* diffusion of the pair of substitutional Ru and a vacancy on Rh sites along the Σ3 (111)[1-10] symmetric tilt grain boundary in CsCl-type RhAl: r2SCAN (remark: not checked against measurements) ΔE_seg (reference: same defect in bulk RhAl, negative = segregation favored) -0.06 eV